First-principles data

- Si₃C₂Ge (Imm2, no. 44), -2% biaxial strain parallel to (001): PET-OMat-S (machine-learned potential) elastic strain energy 8.860 meV atom⁻¹, direction-averaged in-plane stress σip (positive for tension) -5.361 GPa
- HfTi₃O₈ (Cmmm, no. 65), -0.5% biaxial strain parallel to (001): DFT-PBEsol elastic strain energy 0.765 meV atom⁻¹, direction-averaged in-plane stress σip (positive for tension) -1.893 GPa
- Pb₂SSe (P4/mmm, no. 123), +2.4% biaxial strain parallel to (001): DFT-PBE elastic strain energy 11.86 meV atom⁻¹, direction-averaged in-plane stress σip (positive for tension) 2.635 GPa
- In2GaP3 (P3m1), -0.75% uniaxial strain along [0001]: GFN1-xTB (tight binding) elastic strain energy 0.466 meV atom⁻¹, uniaxial stress σ (positive in tension) -0.783 GPa
- YGe2NbO8 (I-4), +2% uniaxial strain along [100]: SevenNet-l3i5 (machine-learned potential) elastic strain energy 3.157 meV atom⁻¹, uniaxial stress σ (positive in tension) 4.674 GPa
- wurtzite SiGe (P63mc), +4.5% biaxial strain in the (0001) plane: Tersoff (force field) elastic strain energy 49.62 meV atom⁻¹, direction-averaged in-plane stress σip (positive for tension) 7.713 GPa
- HfTiZr₂O₈ (I-42m, no. 121), +2.25% biaxial (001) strain at constant perpendicular cell length: DFT-PBEsol elastic strain energy 18.63 meV atom⁻¹, direction-averaged in-plane stress σip (positive for tension) 11.67 GPa
- Ta3W2Ru5 (P2/m), -2% biaxial strain in the (001) plane: DFT-PBE (remark: doubtful) elastic strain energy 15.11 meV atom⁻¹
- Ba₂ZrTiO₆ (Pmm2, no. 25), +3% biaxial (001) strain at constant perpendicular cell length: PET-MAD-S 1.6 (machine-learned potential) elastic strain energy 27.16 meV atom⁻¹, direction-averaged in-plane stress σip (positive for tension) 9.615 GPa
- antiferrodistortive strontium titanate, -0.75% biaxial strain parallel to (001): PET-OMat-S (machine-learned potential) elastic strain energy 1.313 meV atom⁻¹, direction-averaged in-plane stress σip (positive for tension) -2.317 GPa
- MgZnO₂ (P3m1, no. 156), uniaxially strained by +1.6% along [0001], zero transverse strain: DFT-PBE elastic strain energy 1.502 meV atom⁻¹, uniaxial stress σ (positive in tension) 2.756 GPa
- CdI2-type nickel dioxide, +0.5% biaxial strain parallel to (0001): PBE+D3(BJ) elastic strain energy 0.509 meV atom⁻¹, direction-averaged in-plane stress σip (positive for tension) 1.885 GPa